Simulation summary

According to rev-vdW-DF2, CH3C(O)NCH2* + O* -> CH3C(O)NCH* + OH* on Ni (111) (remark: this method missed its lab check) has an activation barrier with respect to the separately adsorbed reactants of 1.39 eV. At the PBEsol with spin-orbit coupling level, ML NbOI2 (NbOI2 structure) (relaxed from a polar start) (remark: not checked against measurements) shows a calculated VBM–CBM gap of 0.61 eV. At the r²SCAN-D4/SMD//B3LYP-D4 level, the HF + GeF(SiH3)3 reaction yielding GeF2(SiH3)2 + SiH4 in water (undissociated molecules at 1 mol/L in pure water, no explicit solvent) (remark: checked against only a few measurements; the continuum hydrates HF too weakly) shows a ΔrG(25 °C) of -50.8 kJ/mol. At the ωB97X-D3(BJ) level, gaseous Mo(O2CH)2⁻ (sextet, rearranged, anion of: bis(formato)molybdenum) (remark: a ground state's spin is unsure) shows a ZPE of 1.236 eV. According to harmonic transition-state theory on RPBE//rev-vdW-DF2, Al(CH3CH(CH2)CH3)3Cl* + Ti(CH3)Cl2* → Al(CH3CH(CH2)CH3)2Cl* + Ti(CH3CH(CH2)CH3)(CH3)Cl2* on the Al-terminated Al3Ti(110) surface has a lg(kf/s⁻¹) at 200 °C, site-normalised, unit coverages of -4.2, a lg(kf/s⁻¹) at 300 °C, site-normalised, unit coverages of -1.5, a lg(kf/s⁻¹) at 400 °C, site-normalised, unit coverages of 0.4 and a log10(k_rev/s⁻¹) at 300 °C, per site at unit coverages of -1.4. According to GGA-PBEsol, the step along [010] on the (100) surface of TiN (space group Fm-3m) (unreconstructed, one layer high, from the vicinal (201) surface with terraces 4.2 Å wide) (remark: the same calculation in r2SCAN+rVV10 missed its lab check) has a step energy per repeat unit along the edge of 1183 meV and a step energy per unit length of 280.9 meV/Å. At the r²SCAN-D4//PBE0-D3(BJ) level, the gas-phase reaction HfCp2I2 → HfCp2I + I (remark: not checked against measurements) shows a bond dissociation enthalpy at 298 K of 292.2 kJ/mol. According to PBE0-D3(BJ), the gas-phase reaction BH2(NCO) → BH + HNCO (remark: not checked against measurements) has a heat of reaction at 298 K (ΔH, negative if exothermic) of 480.9 kJ/mol and a ΔS_rxn at 298 K and 1 bar of 129 J/(mol K). At the rev-vdW-DF2 level, solid SiF4 (molecular crystal, space group I-43m, 1 formula unit per primitive cell, hypothetical packing copied from the Ge analogue) (remark: this method missed its lab check on differences between like compounds; probably too high, as the crystal has no thermal expansion or disorder) shows an entropy of sublimation at 298 K and 1 bar of 138 J/(mol K). At the transition-state theory on optB88-vdW//r²SCAN+rVV10 level, tricarbonyl(2,3-dimethylbutadiene)ruthenium adsorbed on a full inhibitor layer of acetic acid (bound by AcOH + OH* → C2H3O2* + H2O; 3.4 per nm²) on a-SiO2 slab with 4.1 surface OH per nm² (1.45 nm² cell, gas at 10 Pa) (remark: not checked against measurements; one patch of a glass that a learned potential made; the slab has a lower form; with estimated vibrations) shows a log10(equilibrium coverage) of the molecularly adsorbed species at 250 °C, as a fraction of sites and with reactions neglected of -6.1. According to r²SCAN ΔSCF on r²SCAN+rVV10 geometries, a surface Ru atom (bonded to 6 Al and 4 Ru, and to C and O of the adsorbate; level with the adsorbate-free surface's top heavy atom) beside intact adsorbed hexafluoroacetylacetone (enol) on bare, unpassivated (110) RuAl (coverage 1.00 per nm²) (remark: its lab check passed, but had no case like this; its calibration, in a metal, may not carry over) has a Ru 3d5/2 BE (vs. EF, one-point calibration to experiment) of 279.05 eV. According to HSE, V_O in a-In-Ga-Zn-O (In:Ga:Zn = 1:3:2) (mean over 5 sites with 2 Ga + 1 Zn around the O site, Fermi level at the conduction band minimum, against ½O2) (remark: a learned potential made the glass; not checked against measurements) has a ΔEf (charge 0) of 3.86 eV. At the r²SCAN+rVV10 level, one Na atom on free-standing monolayer 1H-WS2 with a vacancy of one W and three of its S neighbours (cut from the upper face) (remark: not checked against measurements) shows a through-layer migration barrier for an atom landing on the upper face, relative to its landing site of 1.70 eV and a permeation barrier through the sheet from the lower side, relative to the adsorption site where the atom lands of 1.71 eV. According to HSE, an O vacancy near the interface of SiO2 on Si3N4 (5.1 Å into the amorphous SiO2 from interface 1, at a site bonded to 2 Si) (remark: one site in one model) has a total spin magnetization in charge state +1 of 1 μB, a smallest Si-Si interatomic distance across the vacant site (charge state +1) of 4.42 Å and a largest Hirshfeld-projected spin on any one atom, an Si atom, charge state +1 of 0.69 μB. At the r²SCAN+rVV10 level, an N atom (in C6H18HfN3; bonded to 2 C and Hf) of the adsorbed product of the step Hf(NMe2)4 → Hf(NMe2)3* + NMe2* on bare m-HfO2(-111) surface (coverage 0.76 per nm²) (remark: the product may have lower forms) shows a nitrogen–carbon bond length of 1.45 Å, a nitrogen–hafnium bond length of 2.03 Å and a vertical distance above the highest heavy atom of the adsorbate-free surface of 2.8 Å. According to r²SCAN, an In atom (bonded to 6 O; to 5 O without the defect; 2.52 Å from the defect) at interstitial H (charge +1; as a hydroxyl; nearest metals In at 2.5 Å, In at 2.6 Å, In at 2.7 Å, In at 2.8 Å and In at 3.0 Å) in a-In2O3 (remark: not checked against measurements; a learned potential made the glass; without the cell's charged background, about 0.2 eV higher per unit of positive charge; with the core hole its sign may differ) has an initial-state In 1s binding energy relative to the average for indium in the defect-free film of -0.08 eV and an initial-state In 1s core-level binding energy shift relative to the same atom in the defect-free structure of 0.25 eV.